DFT results

When LaNiO2 (P4/mmm) (+2.4% uniaxial strain along [001]) is calculated with GGA-PBEsol (remark: doubtful), the energy relative to the unstrained cell is 5.001 meV/atom and the uniaxial stress, positive in tension is 5.280 GPa.
When Co3Ir (Imm2) (-0.8% biaxial strain in the (001) plane) is calculated with MACE-MPA-0 (machine-learned potential), the energy relative to the unstrained cell is 2.250 meV/atom and the mean in-plane stress, positive in tension is -3.826 GPa.